WMo2Se2Te4 (space group P-6m2)
functional: DFT-LDA
V/N: 23.2 Å³/atom

monoclinic AlNbO4 (space group C2/m), -1% biaxial strain in the (001) plane
functional: r2SCAN meta-GGA
ε(0): 11.8
experimental value: unstrained AlNbO4 (C2/m): static permittivity 12 (ceramic, microwave frequency)

ordered Cd$_{0.25}$Hg$_{0.5}$Zn$_{0.25}$S$_{0.75}$Se$_{0.25}$ (space group Pm, no. 6)
functional: HSE06 hybrid DFT
calculated energy band gap: 1.10 eV

ZrNiP (space group P$\bar{6}$m2, no. 187)
functional: PET-OMat-S (machine-learned potential)
E$_f$: -1.18 eV per atom

Sn2GePb5 (space group Cmm2)
functional: SCAN+rVV10
calculated energy band gap: 0.00 eV

ordered In$_{0.25}$Ga$_{0.75}$P$_{0.5}$As$_{0.5}$ (space group R3m, no. 160)
functional: r2SCAN meta-GGA
V/N: 22.8 Å³/atom

ScNiCuZn (space group F$\bar{4}$3m, no. 216)
functional: DFT-LDA
density of states N(E) averaged over approximately E$_F$ ± 0.2 eV: 0.569 states/eV per atom
average band velocity magnitude at E$_F$: 5.286 10⁵ m/s

Cs2ZnSiTe4 (space group I-42m)
functional: DFT (PBEsol)
remark: without LO-TO splitting
maximum zone-center phonon frequency (no LO-TO splitting): 349 cm^-1

ZrSe$_2$ (space group R$\bar{3}$m, no. 166)
functional: r²SCAN+rVV10
V/N: 26.3 Å³/atom

YMo2Si2C (space group P4/mmm)
functional: rSCAN
E$_f$: -0.51 eV per atom

MgB$_2$C$_2$ (space group Pnnm, no. 58)
functional: AM05
E$_f$: -0.12 eV per atom

delafossite CuAlO2 (space group R-3m), +1% biaxial strain in the (10-10) plane
functional: HSE06+BSE
excitation energy of the lowest-lying bright excitonic state: 3.561 eV
n at 589 nm including e–h interaction: 2.465

Cd$_2$GeO$_4$ (space group I$\bar{4}$2m, no. 121)
functional: r²SCAN+D3(BJ)-ATM
remark: without LO-TO splitting
maximum zone-center phonon frequency (no LO-TO splitting): 752 cm^-1

MgZnCdSSe2 (space group Cc)
functional: DFT (PBEsol)
bulk elastic modulus: 57 GPa

CoAuBi$_3$ (space group P2$_1$/m, no. 11), ε$_{biax}$ = +2% in the (001) plane
functional: rSCAN
density of states N(E) averaged over approximately E$_F$ ± 0.2 eV: 0.577 states/eV per atom

ZnAl2S4 (space group P-42m)
functional: r2SCAN meta-GGA
highest Γ-point phonon frequency of the simulation cell: 478.3 cm^-1